- SrPr4Pt5 (Cmcm): r²SCAN, from the Fermi surface average plasma frequency ωp 3.97 eV
- LiSr2Sn3 (Pmmn): r²SCAN+rVV10, from the Fermi surface average plasma frequency ωp 3.64 eV
- RaBaCu4As4 (Cmmm): r²SCAN, from the Fermi surface average plasma frequency ωp 4.18 eV
- Lu3Sn2Ge3 (Cmcm): r²SCAN+rVV10, from the Fermi surface average plasma frequency ωp 3.83 eV
- LuB2C (Pbam): r²SCAN+rVV10, from the Fermi surface average plasma frequency ωp 4.19 eV
- Na2Ni3As3 (P-6m2): r²SCAN+rVV10, from the Fermi surface average plasma frequency ωp 3.29 eV
- HfNiSi (Pnma): r²SCAN, from the Fermi surface average plasma frequency ωp 1.11 eV
- TaTe4 (P4/mcc): r²SCAN+rVV10, from the Fermi surface average plasma frequency ωp 2.43 eV